Simulation summary

Cu2Cs3Cl7 (space group Ccce) was studied in r²SCAN+rVV10, where its formation energy equals -1.63 eV/atom. Nb2FeRh5 (space group Pbam) was studied in r²SCAN, where its V/N equals 14.3 A^3/atom. TlBS2 (space group R-3c) was studied in r²SCAN+rVV10, where its number of electrons in occupied 6s states per Tl atom equals 1.9, its centroid of the occupied Tl 6s PDOS (E_VBM = 0) equals -4.30 eV, its number of electrons in occupied 6p states per Tl atom equals 0.9, its number of electrons in occupied 2p states per B atom equals 2.3, its number of electrons in occupied 3p states per S atom equals 4.4 and its centroid of the occupied S 3p PDOS (E_VBM = 0) equals -3.28 eV. In2Ni21P6 (space group Fm-3m) was studied in r²SCAN, where its nickel 3d density of states at the Fermi energy per eV per nickel atom equals 0.41, its indium 5s density of states at the Fermi energy per eV per indium atom equals 0.26, its indium 5p density of states at the Fermi energy per eV per indium atom equals 0.11 and its phosphorus 3p density of states at the Fermi energy per eV per phosphorus atom equals 0.14. RhLi2Si2 (space group R-3m) was studied in r²SCAN, where its mean interband ε″ (800–2500 nm) equals 6.5. GaZr2Hf (space group P4/mmm) was studied in r²SCAN, where its V/N equals 20.3 A^3/atom. Within r²SCAN+rVV10, LiBaUTe3 (space group Cmcm) is found to have a magnetic moment of 0.50 μB per atom. KInUCl6 (space group P-31c) was studied in r²SCAN+U, where its magnetization equals 0.074 T. Cu3RhNi2 (space group P21/m) was studied in r²SCAN, where its unscreened plasma frequency equals 4.55 eV, its Fermi-surface rms average of v_F equals 3.39 ×10⁵ m/s, its ρ_0 × λ equals 10.4 ×10⁻¹⁶ Ω m², its ω_p,min equals 3.93 eV, its maximum Drude plasma frequency equals 5.49 eV and its ρλ along the most favorable axis equals 6.91 ×10⁻¹⁶ Ω m². Ca5Ge3 (space group I4/mcm) was studied in r²SCAN, where its DOS at the Fermi level equals 0.20 per eV per atom. YAuIn5 (space group P4/mmm) was studied in r²SCAN, where its interband imaginary permittivity ε″ at 0.5 eV equals 96, its interband imaginary permittivity ε″ at 0.75 eV equals 64, its interband imaginary permittivity ε″ at 1 eV equals 40, its interband imaginary permittivity ε″ at 1.25 eV equals 34, its interband imaginary permittivity ε″ at 1.5 eV equals 27 and its interband imaginary permittivity ε″ at 2 eV equals 26. Within r²SCAN, Y2Fe3 (space group Cmce) is found to have a bulk modulus B of 74 GPa.